First-principles data

crystal & system & method & remark & energy of the heaped or upright form less the flat-lying form [eV] \\
\hline
Cu_3 cluster adsorbed on Ir(111) & unreacted with the surface & RPBE & the same calculation in r2SCAN+rVV10 missed its lab check & 1.06 \\